Simulation summary

Crystal & Space group & Theory & Result \\
\hline
S3 Sn1 Th1 & #62 & r2SCAN+rVV10 & theoretical minimum direct band gap 2.13 eV \\
H8 N2 S4 & #122 & r2SCAN meta-GGA & optical dielectric constant calculated with r2SCAN 3.34 \\
Zn2InAlO5 & P63mc & r2SCAN meta-GGA & net magnetic moment μ 0.00 μB/atom \\
Mo2 O8 Re1 & #12 & r2SCAN+rVV10 & crystallographic density D_x 5.67 g cm⁻³; cohesive energy per atom 5.82 eV per atom \\